First-principles data

[vdW-DF2] Cd5S3Te2 in Cm, Sb substituting for Te, 1 in 6 (remark: doubtful: the moment doesn't fit the electron count, so bands are partly filled on this k-mesh): total spin moment per cell = 0.658 μ_B, maximum local spin moment = 0.123 μ_B
[r2SCAN meta-GGA] Ga2Mg, (0001) surface slab, ~10 Å thick, outermost Ga replaced by Sn: vacuum work function = 4.59 eV